{"formula": "OH-terminated amorphous InGaZnO₄ (6.9 OH nm⁻²)", "case": "surface Ga atom (bonded to 3 O, and to O of the adsorbate; 1.1 Å below the adsorbate-free surface's top heavy atom) beside the adsorbed product of the step O-AlMe(OiPr)* + H2O → O-Al(OH)(OiPr)* + CH4 (earlier: AlMe2(OiPr) monomer binds at O-H and loses Me as CH4), surface concentration Γ = 0.86 nm⁻²", "xc": "r²SCAN ΔSCF on r²SCAN+rVV10 geometries", "remark": "its lab check passed, but had no case like this; one small patch, and a learned potential made the glass; the surface is metastable, as it has a lower form; its calibration, in a metal, may not carry over; the product may have lower forms", "Ga 2p3/2 core-level binding energy (CLBE, from the surface's pre-adsorption vacuum level, aligned to one measured peak) [eV]": 1122.55}
{"formula": "amorphous In-Ga-Zn oxide (In:Ga:Zn = 3:2:1)", "case": "Ga atom (bonded to 4 O; 3.46 Å from the defect) at an O vacancy (charge +2; the missing O was bonded to 2 In and 1 Ga; nearest metals In at 2.0 Å, In at 2.4 Å, Ga at 2.6 Å, Ga at 3.0 Å and Ga at 3.4 Å)", "xc": "DFT (r2SCAN)", "remark": "not checked against measurements; a learned potential made the glass; without the cell's charged background, about 0.2 eV higher per unit of positive charge; with the core hole its sign may differ", "initial-state Ga 1s binding energy relative to the average for gallium in the defect-free film [eV]": 0.58, "initial-state Ga 1s core-level binding energy shift relative to the same atom in the defect-free structure [eV]": -0.18}
{"formula": "amorphous Al2O3 with 7.2 OH per nm², carrying the product of O-H* + Mo(NtBu)2(NMe2)2 → O-Mo(NtBu)2(NMe2)* + HNMe2", "case": "H2 adsorbed, 2.22 nm² cell, gas at 10 Pa", "xc": "transition-state theory on ωB97M-V//r²SCAN+rVV10", "remark": "not checked against measurements; one patch of a glass that a learned potential made; the precursor's own reaction is doubtful; the slab has a lower form", "log10(equilibrium coverage) of the molecularly adsorbed species at 250 °C, as a fraction of sites and with reactions neglected": -7.8}
{"formula": "reaction CoCp(CO)2* + H* → Co(CO)2* + CpH* on Co/Si-terminated CoSi(100)", "xc": "harmonic transition-state theory on r²SCAN+rVV10//rev-vdW-DF2", "remark": "the same calculation in rev-vdW-DF2 missed its lab check on barriers; the energy of spin polarization is rev-vdW-DF2's; only an estimate, as no saddle converged; the slab's lower magnetic state isn't used", "200 °C forward rate constant per site at unit coverages, log10(k/s⁻¹)": 1.0, "300 °C forward rate constant per site at unit coverages, log10(k/s⁻¹)": 3.4, "400 °C forward rate constant per site at unit coverages, log10(k/s⁻¹)": 5.1, "300 °C reverse rate constant per site at unit coverages, log10(k/s⁻¹)": 0.3}
{"formula": "Rh(CH₂CHCH₂)(CO)* → Rh(CH₂CHCH₂)* + CO* on Al/Rh-terminated RhAl(110)", "xc": "RPBE//rev-vdW-DF2", "activation energy from the adsorbed reactant [eV]": 0.92}
{"formula": "lanthanum and yttrium co-doped monoclinic ZrO₂ (P21/c) on 3.12% and 3.12% of cation sites respectively, with 1.56% of O sites vacant for charge compensation", "case": "no applied stress, one SQS realization with cell contents Zr₃₀LaYO₆₃", "xc": "DFT (r2SCAN)", "remark": "not checked against measurements", "shortest pseudocubic lattice parameter [angstrom]": 5.175, "intermediate axis length of the pseudocubic unit cell [angstrom]": 5.249, "longest pseudocubic lattice parameter [angstrom]": 5.348}
{"formula": "H/Si(001)-(2×1)", "case": "reaction Si3H8(g) + H* → SiH3* + Si2H6(g) (exchange with a surface group; the molecule's Si atom gives one of its own H atoms to the leaving group, and takes the surface's) at a surface Ge atom next to Si, 2.36 nm² surface cell", "xc": "HSE06-D3(BJ)//r²SCAN+rVV10", "remark": "not checked against measurements", "transition-state energy relative to the adsorbed state [eV]": 1.75, "energy of the transition state above the separated reactants [eV]": 1.12, "ΔE‡_rev (adsorbed products) [eV]": 2.04, "overall energy barrier including desorption (largest rise from any state to a later one) [eV]": 1.75}
{"formula": "zinc-blende GaP", "sg": "F-43m", "case": "N migration by the interstitial mechanism, path: the lowest for long-range travel, charge -1", "xc": "DFT (r2SCAN)", "remark": "a rival form or path lies close; not checked against measurements", "energy barrier to migration with the cell volume changed hydrostatically by -1.5% [eV]": 1.917, "energy barrier to migration with the cell volume changed hydrostatically by +1.5% [eV]": 1.907, "migration energy at -2% biaxial strain in the (001) plane for the most favorable orientation [eV]": 2.115, "migration energy at +2% biaxial strain in the (001) plane for the most favorable orientation [eV]": 1.966, "migration energy at -1% strain under uniaxial stress along [110], most favorable orientation [eV]": 1.932, "migration energy at +1% strain under uniaxial stress along [110], most favorable orientation [eV]": 1.921}
{"formula": "ZrF₄(100) in the β phase", "case": "ligand transfer F* + Al(CH3)3 → CH3* + AlF(CH3)2, which hands CH3 to a top Zr atom (originally bonded to 6 F), 1.54 nm² surface cell", "xc": "transition-state theory on rev-vdW-DF2//r²SCAN+rVV10", "remark": "r2SCAN+rVV10 missed its lab check on barriers; a higher saddle may lie on the way; a lower path may exist; the products lie above the transition state", "log10 of the surface reaction rate constant in s⁻¹ at 150 °C, from the adsorbed state": 11.4, "log10 of the surface reaction rate constant in s⁻¹ at 250 °C, from the adsorbed state": 11.8, "log10 of the surface reaction rate constant in s⁻¹ at 350 °C, from the adsorbed state": 12.0}
{"formula": "CH₃CH₂CH₂CH₃/RuAl(100) (Al-terminated)", "xc": "r²SCAN+rVV10//rev-vdW-DF2", "remark": "the same calculation in rev-vdW-DF2 missed its lab check", "E_ads (negative if bound) [eV]": -0.39, "reaction energy of formation from gaseous CH₄ and gaseous H₂ [eV]": 1.83}
{"formula": "rutile titania", "sg": "#136", "case": "Fe replacing Ti, charge -2, spin 2, about D2h symmetry, nucleus: O with 2 Ti at 1.88 Å and 1 Fe at 2.04 Å, 2.04 Å from the atom with the most spin, mean of 2 alike", "xc": "r²SCAN on HSE06 geometries", "remark": "in a test radical the isotropic part was over 25% off the all-electron value", "isotropic ¹⁷O hyperfine constant A_iso [MHz]": -12.1, "uniaxial hyperfine constant b of the oxygen-17 nucleus (A∥ = a + 2b) [MHz]": -1.09}
{"formula": "zinc- and niobium-codoped wurtzite GaN, with 4.17% and 2.08% of cation sites occupied, respectively", "case": "no applied stress, one SQS realization with cell contents Ga₄₅Zn₂NbN₄₈", "xc": "r²SCAN+rVV10", "volume per cation [Å3]": 22.79, "c/a": 1.626, "internal parameter u averaged over the cell": 0.3770}
{"formula": "HfF4 adsorbed on amorphous Si3N4 with 4.3 NH2 and 4.3 NH per nm²", "case": "coverage 0.86 per nm², intact", "xc": "HSE06-D3//r²SCAN+rVV10", "remark": "not checked against measurements; one small patch, and a learned potential made the glass; the surface is metastable, as it has a lower form", "adsorption energy E_ads (negative = exothermic) [eV]": -2.20}
{"formula": "Zr-O bond breaking by HBr(aq) in ZrO₂ modeled as a Zr(OH)₃-OZr(OH)₃ cluster", "case": "3 extra explicit H2O, [preassociated etchant] = 1 M, via initial coordination of the entering group to the metal", "xc": "B3LYP-D4/C-PCM", "remark": "this method missed its lab check; the metal has fewer neighbors than in many solids, so may react far more easily than its film; the metal may hold too few waters; ωB97M-V's barriers on metals are below measured ones; forms with a further bridge, which can be much lower, were left out", "ΔG(lower → upper point) at T = 25 °C using the barrier-determining pair from ωB97M-V [kJ/mol]": 49.4}
{"formula": "wurtzite GaN with Ca on 25% of the cation sites and Zr on 25% of the cation sites", "case": "stress-free, one quasi-random Ga24Ca12Zr12N48 cell, single domain", "xc": "r²SCAN+rVV10", "remark": "not checked against measurements", "C11 [GPa]": 209, "C12 [GPa]": 125, "C13 [GPa]": 108, "C33 [GPa]": 143, "C44 [GPa]": 62}
{"formula": "SiH₄ adsorbed on an amorphous SiO₂ surface carrying 4.1 F per nm²", "case": "adsorbed as the whole molecule, 0.69 per square nanometre", "xc": "RPBE-D3//r²SCAN+rVV10", "remark": "not checked against measurements; one small patch, and a learned potential made the glass; the surface is metastable, as it has a lower form", "adsorption energy E_ads (negative = exothermic) [eV]": -0.26}
{"formula": "the gas-phase dissociative electron attachment e⁻ + LaO(OH) → LaO + OH⁻", "xc": "r²SCAN-D4//ωB97X-D3(BJ)", "remark": "not checked against measurements", "thermodynamic threshold energy at 0 K [eV]": 3.10}
{"formula": "bare wurtzite ZnO(10-10)", "case": "reaction ZnCl2(CH3CN)2* + 2 H* (on O) → Zn vacancy holding 2 H + ZnCl2(CH3CN)2(g) at a top Zn atom (originally bonded to 3 O), 1.34 nm² cell", "xc": "r²SCAN+rVV10", "remark": "not checked against measurements; a state may be metastable", "E_des(etch product) [eV]": 3.23}
{"formula": "Al(CH₃CH(CH₂)CH₃)3Br adsorbed on the Al/Sc-terminated Al₃Sc(111) surface", "xc": "r²SCAN+rVV10//rev-vdW-DF2", "remark": "the same calculation in rev-vdW-DF2 missed its lab check", "formation energy taking Al(s), HBr(g), CH₄(g) and H₂(g) as the reference states [eV]": 5.62}
{"formula": "amorphous multicomponent oxide with In, Ga and Zn cations in a mole ratio of 2:3:1", "case": "In atom (bonded to 5 O; 3.18 Å from the defect) at interstitial H (charge -1; as a hydroxyl; nearest metals Zn at 2.5 Å, Ga at 2.6 Å, In at 2.8 Å, In at 2.9 Å and In at 3.0 Å)", "xc": "HSE06 on r²SCAN geometries", "remark": "such values missed their lab check, which had only other elements; a learned potential made the glass; metals trap two of the electrons, and in HSE06 such forms are almost never as stable as charge +1; includes a lasting rearrangement of the glass", "nuclear quadrupole interaction constant C_Q(¹¹⁵In) [MHz]": -335}
{"formula": "GaAs (F-43m) with Si on 3.12% of the Ga sites (6.9×10²⁰ cm⁻³)", "case": "periodic array of neutral dopants, at the undoped r2SCAN lattice, no spin-orbit coupling", "xc": "TASK on r²SCAN geometries", "remark": "not checked against measurements; the sampled k-points may miss some valleys", "EF − EC [eV]": 0.631}
{"formula": "gas-phase negative ion formation via e⁻ + CClBr₂I → CClBrI + Br⁻", "xc": "B2GP-PLYP-D3(BJ)//ωB97X-D3(BJ)", "remark": "not checked against measurements", "thermodynamic threshold energy at 0 K [eV]": -1.02}
{"formula": "amorphous multicomponent oxide with In, Ga and Zn cations in a mole ratio of 1:3:6", "case": "O atom (bonded to 2 Ga and 1 Zn; to 2 Ga and 2 Zn without the defect; 2.68 Å from the defect) at an O vacancy (charge +2; the missing O was bonded to 1 In, 1 Ga and 1 Zn; nearest metals Ga at 2.3 Å, Zn at 2.4 Å, In at 2.5 Å, Ga at 2.7 Å and Zn at 3.2 Å)", "xc": "DFT (r2SCAN)", "remark": "not checked against measurements; a learned potential made the glass; without the cell's charged background, about 0.2 eV higher per unit of positive charge; with the core hole its sign may differ", "initial-state O 1s binding energy relative to the average for oxygen in the defect-free film [eV]": 0.15, "initial-state O 1s core-level binding energy shift relative to the same atom in the defect-free structure [eV]": -0.30}
{"formula": "clean (1̄11)-oriented monoclinic ZrO₂ surface", "case": "Cl atom (in Cl3Hf; bonded to Hf, and to Zr of the surface; Cl-Hf 2.49 Å, Cl-surface Zr 2.81 Å) of the adsorbed product of the step HfCl4 → HfCl3* + Cl*, surface concentration Γ = 0.75 nm⁻²", "xc": "HSE06 ΔSCF on r²SCAN+rVV10 geometries", "remark": "its lab check passed, but had no case like this; the product may have lower forms", "Cl 2p3/2 core-level binding energy (CLBE, from the surface's pre-adsorption vacuum level, aligned to one measured peak) [eV]": 204.26}